DFT results

Ca3PtO4 (I4/mmm, tetragonal) was studied in SOGGA11, where its C11 equals 265.1 GPa, its C12 equals 119.0 GPa, its C13 equals 2.73 GPa, its C33 equals 136.7 GPa and its C44 equals -239.0 GPa.